R-stacked bilayer MoS2 halfway between the AbA BcB and AbA CaC stackings, stacking order: bottom → top, anions: uppercase, applied field: D/ε0 out of plane, positive direction: up, geometry: fixed; r²SCAN+rVV10 (remark: not checked against measurements); ΔE_tot w.r.t. AbA BcB stacking at an applied E-field of 2 V/nm: 13.98 meV per unit cell